Calculated properties

With DFT-PBEsol, we obtain for Ca2Pt2Zn in #71 an average DOS within approximately ±0.2 eV of the Fermi level of 0.400 states/eV per atom, a Hill-averaged shear modulus GH of 38.24 GPa, an isotropic Young's modulus in the Voigt–Reuss–Hill (VRH) scheme of 100.3 GPa, a Poisson's ratio νH in the Hill approximation of 0.312, a longitudinal sound speed in the polycrystalline material of 4.007 km s⁻¹ and a speed of sound (shear waves, polycrystal) of 2.095 km s⁻¹.
With DFT (LDA), we obtain for W2RuNi in P4/mmm an average DOS within approximately ±0.2 eV of the Fermi level of 0.538 states/eV per atom and a mean magnitude of the group velocity on the Fermi surface of 5.102 10⁵ m/s.
With MGGAC, we obtain for Zr2TiSe3Te3 in #156 an average DOS within approximately ±0.2 eV of the Fermi level of 0.196 states/eV per atom.
With DFT-r2SCAN, we obtain for bcc vanadium (+2.25% uniaxial strain along [111], other dimensions held) an average DOS within approximately ±0.2 eV of the Fermi level of 1.742 states/eV per atom, a mean magnitude of the group velocity on the Fermi surface of 3.979 10⁵ m/s, a strain energy of 4.598 meV/atom and a stress along the uniaxial loading direction (positive for tension) of 4.940 GPa.
With DFT-HSE06, we obtain for Hf5Al2N3 in #166 (+1% uniaxial strain along [11-20]) an average DOS within approximately ±0.2 eV of the Fermi level of 0.267 states/eV per atom.
With DFT (LDA), we obtain for aluminum diboride in #191 an average DOS within approximately ±0.2 eV of the Fermi level of 0.125 states/eV per atom.
Calculations on HfAlNbN3 in #156 with WC yield an average DOS within approximately ±0.2 eV of the Fermi level of 0.180 states/eV per atom.
With r²SCAN+SOC, we obtain for FeAlSn in #107 (on the lattice of FeAlGe) an average DOS within approximately ±0.2 eV of the Fermi level of 0.141 states/eV per atom, a highest spin magnetic moment among all atomic sites of 1.212 μB and a maximum on-site orbital magnetic moment (absolute value) of 0.030 μB.